First-principles data

Crystal; Case; Method; Remark; Result
AlH(CH3CH(CH3)O) adsorbed on Al-terminated γ-TiAl(110); -; rev-vdW-DF2; -; "minimum adsorbate–surface Al–Ti distance 2.67 Å; shortest bond between an Al atom of the adsorbate and an Al atom of the surface 2.78 Å; minimum adsorbate–surface O–Al distance 1.88 Å; internal C-C bond length of the adsorbate 1.52 Å; Al–O bond length in the adsorbate 1.87 Å; C–O bond length in the adsorbate 1.46 Å"
AlClI2 adsorbed on Al-terminated Al3Ti(110); -; rev-vdW-DF2; some starts fell apart, so it may be short-lived; "minimum adsorbate–surface Al–Ti distance 2.67 Å; shortest bond between an Al atom of the adsorbate and an Al atom of the surface 2.86 Å; minimum adsorbate–surface Cl–Al distance 2.39 Å; minimum adsorbate–surface I–Al distance 2.86 Å; Al–Cl bond length in the adsorbate 2.38 Å; longest Al-I bond length in the adsorbate 2.74 Å"
TMA precursor adsorbed on bare Ti(0001); coverage 0.84 per nm², intact; vdW-DF2; at best metastable, as a reacted form is lower in r2SCAN+rVV10; shortest Al-Ti bond length between adsorbate and surface 2.75 Å